Simulation summary

the 180° domain wall on (11-20) in wurtzite GaN (the armchair inversion boundary, at +1% biaxial strain across the polar axis) was studied in LDA on r2SCAN+rVV10 geometries (remark: not checked against measurements), where its domain wall formation energy (DWE) equals 380.5 mJ/m² and its Peierls barrier of the domain wall per unit area equals 299.6 mJ/m². Within DFT-PBEsol, t-PbTiO3, 180° domain wall, (100) wall plane (with a and b clamped to SrTiO3) (remark: not checked against measurements) is found to have a domain wall formation energy (DWE) of 158.7 mJ/m², a Peierls barrier of the domain wall per unit area of 79.1 mJ/m² and a polarization change across the domain wall of 179.2 μC cm⁻². Within LDA on r2SCAN+rVV10 geometries, the head-to-tail 90° domain wall on the (011) plane in Pca21 ZrO2 (a twin that exchanges b and c, by the operation (a,c,-b)) (remark: not checked against measurements) is found to have a domain wall formation energy (DWE) of 522.7 mJ/m² and a barrier for rigid one-step wall motion, O staying in its cation tetrahedron of 92.9 mJ/m². the 180° domain wall on (21-30) in wurtzite BN (an IDB* with a kink every 2½ cells, whose step moves those kinks, at +4% biaxial strain across the polar axis) was studied in DFT-PBEsol (remark: not checked against measurements), where its domain wall formation energy (DWE) equals 762.6 mJ/m² and its polarization change across the domain wall equals 401.8 μC cm⁻².